Simulation summary

CoPdNi4 (space group C2/m) / PBEsol / minimum distance from Pd to its nearest neighbors: 2.527 Å / distance from palladium to the furthest atom in its first coordination sphere: 2.557 Å
Pd8Sn3Pb (space group Pm) / r²SCAN / minimum distance from Pd to its nearest neighbors: 2.659 Å / distance from palladium to the furthest atom in its first coordination sphere: 3.293 Å